formula; method; remark; result
amorphous silicon-antimony-selenium (15 at.% Si, 15 at.% Sb and 70 at.% Se); r2SCAN+rVV10; "a learned potential made the glass; this method failed its lab check; its conductivities tend to be low"; κAF(600 K) 0.133 W m-1 K-1
a-Al29.7Mg11.2Sr7.8O27.2N24.1; r2SCAN+rVV10; "a learned potential made the glass; this method failed its lab check; its conductivities tend to be low"; "κAF(100 K) 0.446 W m-1 K-1; κAF(150 K) 0.687 W m-1 K-1; κAF(200 K) 0.864 W m-1 K-1; κAF(250 K) 0.991 W m-1 K-1; κAF(400 K) 1.20 W m-1 K-1; κAF(500 K) 1.26 W m-1 K-1"